DFT results

compound  symmetry  system  method  remark  result
titanium disilicide  Fddd  F randomly substituted for Si, 2.9 per 100 lattice sites, or 4% of the Si sites  GGA-PBEsol  -  shortest F–F distance 2.27 Å; shortest F–Ti distance 2.07 Å; shortest F–Si distance 2.56 Å; shortest Ti–Ti distance 2.93 Å; shortest Ti–Si distance 2.46 Å; shortest Si–Si distance 2.38 Å
Al3Zr  I4/mmm  randomly placed interstitial F atoms, D023 structure, 5.8 per 100 lattice sites  GGA-PBEsol  -  shortest F–F distance 2.21 Å; shortest F–Zr distance 2.21 Å; shortest F–Al distance 1.82 Å; shortest Zr–Zr distance 3.86 Å; shortest Zr–Al distance 2.70 Å; shortest Al–Al distance 2.50 Å
nickel monosilicide  Pnma  F randomly substituted for Si, 12.0 per 100 lattice sites, or 24% of the Si sites  GGA-PBEsol  the lattice partly rebuilt itself on relaxing; a cell changed shape, which a film might not allow; not fully relaxed  shortest F–F distance 2.37 Å; shortest F–Si distance 1.64 Å; shortest F–Ni distance 1.87 Å; shortest Si–Si distance 2.43 Å; shortest Si–Ni distance 2.15 Å; shortest Ni–Ni distance 2.35 Å
Al  Fm-3m  randomly placed F atoms on Al sites, 5.8 per 100 lattice sites  GGA-PBEsol  many defects may have changed form on relaxing  shortest F–F distance 2.32 Å; shortest F–Al distance 1.81 Å; shortest Al–Al distance 2.60 Å